First-principles data

Q: What does DFT (r2SCAN) give for HfTa2C3 (space group Pmmn)?
A: The modulus of rigidity (G) is 222 GPa and the E is 537 GPa.

Task: estimate the DFT (r2SCAN) result for B₂C₂Sc (space group Pbam).
Answer: modulus of rigidity (G) 160 GPa and E 379 GPa

Q: What does r²SCAN+rVV10 give for ordered Sn₀.₁Si₀.₉ (space group I4̄)?
A: The modulus of rigidity (G) is 62 GPa and the E is 151 GPa.

Task: estimate the DFT-LDA result for WC-type NV.
Answer: modulus of rigidity (G) 292 GPa and E 700 GPa
When NV (Fm-3m) is measured, the shear modulus is 159 GPa (isotropic average). When NV (NaCl type, Fm-3m) is measured, the Young's modulus is 357 GPa.

Q: What does DFT (r2SCAN) give for NiPtW (space group C2/c)?
A: The modulus of rigidity (G) is 121 GPa and the E is 318 GPa.

Task: estimate the r²SCAN+rVV10 result for Al₂MgS₂Te₂ (space group P3̄m1).
Answer: modulus of rigidity (G) 19 GPa and E 48 GPa

Q: What does DFT (PBEsol) give for AsC₂Ta₄ (space group P6₃/mmc)?
A: The modulus of rigidity (G) is 147 GPa and the E is 369 GPa.

Q: What does r²SCAN+D4 give for Cl₂Lu (space group P6₃/mmc)?
A: The modulus of rigidity (G) is 15 GPa and the E is 37 GPa.

Task: estimate the DFT (r2SCAN) result for BiN₅₀Ta₂₉ (space group Amm2).
Answer: modulus of rigidity (G) 104 GPa and E 274 GPa

Q: What does r²SCAN+rVV10 give for CsSc₄SiTe₄ (space group R3̄m)?
A: The modulus of rigidity (G) is 32 GPa and the E is 79 GPa.

Q: What does DFT (r2SCAN) give for CuNi₉RbTe₂Zn₈ (space group I4̄m2)?
A: The modulus of rigidity (G) is 36 GPa and the E is 92 GPa.

Q: What does DFT (r2SCAN) give for Ca₃O₉Sc₄ (space group C2/m)?
A: The modulus of rigidity (G) is 83 GPa and the E is 211 GPa.

Q: What does r²SCAN+rVV10 give for CrAs (space group P63/mmc)?
A: The modulus of rigidity (G) is 69 GPa and the E is 170 GPa.

Task: estimate the r²SCAN+rVV10 result for Ca₇PbS₂Se₆ (space group P4/mmm).
Answer: modulus of rigidity (G) 37 GPa and E 90 GPa

Q: What does r²SCAN+rVV10 give for LiB6C (space group Amm2)?
A: The modulus of rigidity (G) is 176 GPa and the E is 406 GPa.

Q: What does r²SCAN+rVV10 give for Ag₂CdGeS₄ (space group Pc)?
A: The modulus of rigidity (G) is 14 GPa and the E is 40 GPa.

Task: estimate the DFT (r2SCAN) result for Ag₇Au₂ (space group P3̄1m).
Answer: modulus of rigidity (G) 29 GPa and E 81 GPa

Task: estimate the DFT (PBEsol) result for InNbO₄Te₂Ti₄ (space group P4/mmm).
Answer: modulus of rigidity (G) 31 GPa and E 83 GPa

Q: What does r²SCAN+rVV10 give for GaLiS₃Si₃Zn (space group C2/m)?
A: The modulus of rigidity (G) is 34 GPa and the E is 87 GPa.

Q: What does DFT (r2SCAN) give for Zn2As2O7 (space group C2/c)?
A: The modulus of rigidity (G) is 41 GPa and the E is 106 GPa.

Q: What does DFT (r2SCAN) give for Lu₈N₆Zr₇ (space group R3̄m)?
A: The modulus of rigidity (G) is 65 GPa and the E is 163 GPa.

Task: estimate the DFT (r2SCAN) result for Nb₂S₃ (space group P3̄1m).
Answer: modulus of rigidity (G) 35 GPa and E 87 GPa

Q: What does DFT (r2SCAN) give for Ag₄Zn₃ (space group I4/mmm)?
A: The modulus of rigidity (G) is 29 GPa and the E is 80 GPa.

Task: estimate the DFT (r2SCAN) result for O₆TeTm₂ (space group P321).
Answer: modulus of rigidity (G) 58 GPa and E 153 GPa